DFT results

## ClCs₂ [I4/mmm]
vdW-DF3-opt2 results
formation energy: -1.37 eV/atom

## Be₄CuO₅ [P4₂/mmc]
r2SCAN+U results
formation energy: -2.58 eV/atom

## CuGeMg₄Pd₃Sb₃ [R3m]
r2SCAN+rVV10 results
formation energy: -0.52 eV/atom

## Al₄O₁₁PbPt₂ [P6₃mc]
r²SCAN results
formation energy: -2.13 eV/atom

## SeSn [P6₃/mmc]
r2SCAN+rVV10 results
formation energy: -0.36 eV/atom
observed: SeSn (Pnma): formation enthalpy -94.1 kJ/mol (298 K)

## Ga₃Pd₂Y [P6/mmm]
r²SCAN results
formation energy: -0.79 eV/atom

## GeO₈S₂ [C2/c]
r2SCAN+rVV10 results
formation energy: -1.37 eV/atom

## PbFCl-type BrCaF [P4/nmm]
r2SCAN+rVV10 results
formation energy: -3.34 eV/atom